Q: What does HSE06 hybrid DFT give for a WPt₁₂(001) slab (Im3̄) (3.7 Å slab) (remark: doubtful: it includes the strain energy of another functional's geometry)?
A: The γ_surf is 2.08 J m⁻².

Q: What does PET-OMat-S (machine-learned potential) give for a LuFe₂Si₂(100) slab (I4/mmm) (5.8 Å slab)?
A: The γ_surf is 2.21 J m⁻².

Q: What does PET-OMat-S (machine-learned potential) give for an ordered Ga₀.₂Al₀.₈As₀.₂Sb₀.₈(112̄0) slab (R3m) (8.6 Å slab)?
A: The γ_surf is 0.51 J m⁻².

Task: estimate the WC result for a Ga₂AlAsSe₃(010) slab (Cm) (9.7 Å slab) (remark: doubtful: it includes the strain energy of another functional's geometry).
Answer: γ_surf 0.49 J m⁻²

Task: estimate the DFT (PBEsol) result for the (11-20) surface of Y4PtZn2Al (R-3m) (9.9 Å film).
Answer: γ_surf 1.16 J m⁻²

Q: What does r2SCAN meta-GGA give for an AuAg₅(110) slab (P4/mmm) (8.2 Å slab)?
A: The γ_surf is 1.04 J m⁻².

Q: What does r2SCAN meta-GGA give for a Ni₇As₂Te(100) slab (I4/mmm) (3.8 Å slab)?
A: The γ_surf is 1.21 J m⁻².

Task: estimate the r2SCAN meta-GGA result for the (010) surface of Au3In2Sn (P21/m) (3.8 Å film) (remark: doubtful: it includes the strain energy of another functional's geometry).
Answer: γ_surf 0.53 J m⁻²

Task: estimate the HISS result for the (110) surface of VNi5 (C2/m) (12.5 Å film) (remark: doubtful: it includes the strain energy of another functional's geometry).
Answer: γ_surf 2.66 J m⁻²

Task: estimate the r2SCAN meta-GGA result for an ordered Hg₀.₇₅Zn₀.₂₅Te(112̄0) slab (R3m) (6.8 Å slab).
Answer: γ_surf 0.18 J m⁻²

Q: What does DFT (PBEsol) give for a CaPdAgZn(112̄0) slab (R3m) (8.8 Å slab)?
A: The γ_surf is 1.03 J m⁻².

Q: What does DFT (PBEsol) give for a Ti₂CoNiSi₂(010) slab (Pmc2₁) (20.7 Å slab)?
A: The γ_surf is 2.86 J m⁻².